compound  space group  system  functional  nearest-neighbor distance averaged over all atoms [Å]  slab thickness between the outermost nuclei [Å]  shortest interatomic distance [Å]
Ca₂CuPd₂  #71  (100) surface plane, 4.2 Å film  r²SCAN  2.613  2.680  2.437
BMg₃N₃  #123  (110) surface plane, 6.5 Å film  HSE06  1.740  4.492  1.339